First-principles data

r2SCAN predicts that Cd3 Zr5 [P4/mmm, no. 123] has a 4d-projected local density of states at the Fermi level per eV per zirconium atom of 1.06 and a 4d-projected local density of states at the Fermi level per eV per cadmium atom of 0.011.

r2SCAN+rVV10 predicts that C18 Ca1 [P-62m, no. 189] has a 3d-projected local density of states at the Fermi level per eV per calcium atom of 0.58 and a 2p-projected local density of states at the Fermi level per eV per carbon atom of 0.090.

r2SCAN+rVV10 predicts that Se2 Sn1 Y3 [C2/c, no. 15] has a 4d-projected local density of states at the Fermi level per eV per yttrium atom of 0.43, a 5s-projected local density of states at the Fermi level per eV per tin atom of 0.003, a 5p-projected local density of states at the Fermi level per eV per tin atom of 0.15 and a 4p-projected local density of states at the Fermi level per eV per selenium atom of 0.051.

r2SCAN predicts that Ge3 Ni4 Sr2 Zn1 [P-4m2, no. 115] has a 4d-projected local density of states at the Fermi level per eV per strontium atom of 0.48, a 3d-projected local density of states at the Fermi level per eV per nickel atom of 0.72, a 3d-projected local density of states at the Fermi level per eV per zinc atom of 0.013, a 4s-projected local density of states at the Fermi level per eV per germanium atom of 0.041 and a 4p-projected local density of states at the Fermi level per eV per germanium atom of 0.64.

r2SCAN predicts that Ge13 P1 Pd1 Si17 [P1, no. 1] has a 4d-projected local density of states at the Fermi level per eV per palladium atom of 0.54, a 4s-projected local density of states at the Fermi level per eV per germanium atom of 0.023, a 4p-projected local density of states at the Fermi level per eV per germanium atom of 0.10, a 3p-projected local density of states at the Fermi level per eV per silicon atom of 0.094 and a 3p-projected local density of states at the Fermi level per eV per phosphorus atom of 0.15.

r2SCAN predicts that Nb6PdPt [Pm-3] has a 4d-projected local density of states at the Fermi level per eV per niobium atom of 1.15, a 4d-projected local density of states at the Fermi level per eV per palladium atom of 0.52 and a 5d-projected local density of states at the Fermi level per eV per platinum atom of 0.50.

r2SCAN predicts that Pt13In9 [C2/m] has a 5d-projected local density of states at the Fermi level per eV per platinum atom of 0.27, a 5s-projected local density of states at the Fermi level per eV per indium atom of 0.052 and a 5p-projected local density of states at the Fermi level per eV per indium atom of 0.27.

r2SCAN predicts that Ir2 Mn1 Rh1 [I4/mmm, no. 139] has a 3d-projected local density of states at the Fermi level per eV per manganese atom of 0.60, a 4d-projected local density of states at the Fermi level per eV per rhodium atom of 0.96 and a 5d-projected local density of states at the Fermi level per eV per iridium atom of 1.11.

r2SCAN predicts that Co4 Rh5 [I4/mmm, no. 139] has a 3d-projected local density of states at the Fermi level per eV per cobalt atom of 0.72 and a 4d-projected local density of states at the Fermi level per eV per rhodium atom of 0.74.

r2SCAN predicts that Au2 Pd3 Y1 [Cmmm, no. 65] has a 4d-projected local density of states at the Fermi level per eV per yttrium atom of 0.31, a 4d-projected local density of states at the Fermi level per eV per palladium atom of 0.16 and a 5d-projected local density of states at the Fermi level per eV per gold atom of 0.081.

r2SCAN+rVV10 gives Au2 Cs2 Te4 V1 [C222, no. 21] a 5d-projected local density of states at the Fermi level per eV per gold atom of 0.094, a 3d-projected local density of states at the Fermi level per eV per vanadium atom of 1.52, a 5s-projected local density of states at the Fermi level per eV per tellurium atom of 0.004 and a 5p-projected local density of states at the Fermi level per eV per tellurium atom of 0.22.

r2SCAN predicts that Ag1 Ga5 Y1 [P4/mmm, no. 123] has a 4d-projected local density of states at the Fermi level per eV per yttrium atom of 0.41, a 4d-projected local density of states at the Fermi level per eV per silver atom of 0.10, a 4s-projected local density of states at the Fermi level per eV per gallium atom of 0.11 and a 4p-projected local density of states at the Fermi level per eV per gallium atom of 0.29.

r2SCAN predicts that YHfZr2P4 [P2/m] has a 4d-projected local density of states at the Fermi level per eV per yttrium atom of 0.27, a 5d-projected local density of states at the Fermi level per eV per hafnium atom of 0.55, a 4d-projected local density of states at the Fermi level per eV per zirconium atom of 0.82 and a 3p-projected local density of states at the Fermi level per eV per phosphorus atom of 0.12.

r2SCAN gives Ba3 Cu2 Ga9 [Immm, no. 71] a 5d-projected local density of states at the Fermi level per eV per barium atom of 0.43, a 3d-projected local density of states at the Fermi level per eV per copper atom of 0.10, a 4s-projected local density of states at the Fermi level per eV per gallium atom of 0.059 and a 4p-projected local density of states at the Fermi level per eV per gallium atom of 0.27.

r2SCAN gives Fe1 Pd9 Ti2 [P4/mmm, no. 123] a 3d-projected local density of states at the Fermi level per eV per titanium atom of 0.25, a 3d-projected local density of states at the Fermi level per eV per iron atom of 0.30 and a 4d-projected local density of states at the Fermi level per eV per palladium atom of 0.18.

r2SCAN+rVV10 predicts that Bi1 Ca3 Te4 [I4/mmm, no. 139] has a 3d-projected local density of states at the Fermi level per eV per calcium atom of 0.006, a 6s-projected local density of states at the Fermi level per eV per bismuth atom of 0.009, a 6p-projected local density of states at the Fermi level per eV per bismuth atom of 0.51, a 5s-projected local density of states at the Fermi level per eV per tellurium atom of 0.008 and a 5p-projected local density of states at the Fermi level per eV per tellurium atom of 0.043.

r2SCAN predicts that Ir6 Sc5 Y1 [Cmmm, no. 65] has a 4d-projected local density of states at the Fermi level per eV per yttrium atom of 0.099, a 3d-projected local density of states at the Fermi level per eV per scandium atom of 0.099 and a 5d-projected local density of states at the Fermi level per eV per iridium atom of 0.32.

r2SCAN+rVV10 predicts that Bi2 Li2 Na1 Pu1 [P-3m1, no. 164] has a 6d-projected local density of states at the Fermi level per eV per plutonium atom of 0.009, a 5f-projected local density of states at the Fermi level per eV per plutonium atom of 0.59, a 6s-projected local density of states at the Fermi level per eV per bismuth atom of 0.00 and a 6p-projected local density of states at the Fermi level per eV per bismuth atom of 0.012.

r2SCAN gives Pd1 Pt1 V1 [Cmcm, no. 63] a 3d-projected local density of states at the Fermi level per eV per vanadium atom of 0.67, a 4d-projected local density of states at the Fermi level per eV per palladium atom of 0.36 and a 5d-projected local density of states at the Fermi level per eV per platinum atom of 0.25.

r2SCAN predicts that Sb1 Ti1 Y1 [I4/mmm, no. 139] has a 4d-projected local density of states at the Fermi level per eV per yttrium atom of 0.75, a 3d-projected local density of states at the Fermi level per eV per titanium atom of 0.88, a 5s-projected local density of states at the Fermi level per eV per antimony atom of 0.003 and a 5p-projected local density of states at the Fermi level per eV per antimony atom of 0.057.

r2SCAN predicts that Mg1 Mn1 Ni4 [F-43m, no. 216] has a 3d-projected local density of states at the Fermi level per eV per manganese atom of 0.29 and a 3d-projected local density of states at the Fermi level per eV per nickel atom of 0.82.

r2SCAN+U predicts that Bi2 Co1 O8 Pt1 [Cmmm, no. 65] has a 6s-projected local density of states at the Fermi level per eV per bismuth atom of 0.006, a 6p-projected local density of states at the Fermi level per eV per bismuth atom of 0.001, a 3d-projected local density of states at the Fermi level per eV per cobalt atom of 0.11, a 5d-projected local density of states at the Fermi level per eV per platinum atom of 0.079 and a 2p-projected local density of states at the Fermi level per eV per oxygen atom of 0.028.

r2SCAN+rVV10 predicts that ordered MoTe0.5Se1.5 [Pm, no. 6] has a 4d-projected local density of states at the Fermi level per eV per molybdenum atom of 0.15, a 5s-projected local density of states at the Fermi level per eV per tellurium atom of 0.002, a 5p-projected local density of states at the Fermi level per eV per tellurium atom of 0.13 and a 4p-projected local density of states at the Fermi level per eV per selenium atom of 0.090.

r2SCAN gives Mn8 Si1 Ta3 [P3m1, no. 156] a 5d-projected local density of states at the Fermi level per eV per tantalum atom of 0.72, a 3d-projected local density of states at the Fermi level per eV per manganese atom of 0.66 and a 3p-projected local density of states at the Fermi level per eV per silicon atom of 0.15.